{"compound": "Cs2Re2S5", "space_group": "R-3c", "method": "hybrid DFT (HSE06)", "theoretical smallest direct band-gap energy E_g,dir [eV]": 1.79}
{"compound": "36H-SiC", "space_group": "P3m1", "method": "r²SCAN+rVV10", "magnetic moment [μB/atom]": 0.00}
{"compound": "Y6TeO12", "space_group": "R-3", "method": "hybrid DFT (HSE06)", "theoretical smallest direct band-gap energy E_g,dir [eV]": 4.91}
{"compound": "RbIr2P2", "space_group": "I4/mmm", "method": "r²SCAN+rVV10", "volume per atom [Å³/atom]": 20.8}
{"compound": "NaCaAs", "space_group": "F-43m", "method": "DFT (r2SCAN)", "magnetic moment [μB/atom]": 0.00}
{"compound": "Na2HfSe3", "space_group": "C2/m", "method": "r²SCAN+rVV10", "volumetric mass density [g/cm3]": 5.49, "E_hull (compound itself excluded from the hull) [meV/atom]": -130, "energy of cohesion [eV/atom]": 4.37}
{"compound": "LiWN2", "space_group": "P63/mmc", "method": "vdW-DF3-opt2", "volume per atom [Å³/atom]": 9.6}
{"compound": "Li4ICl3", "space_group": "Pm-3m", "method": "HSE06, on the structure from r²SCAN+rVV10, of the electrons alone, at long wavelengths", "Δn (HSE06)": 0.000, "n_HSE06": 1.755}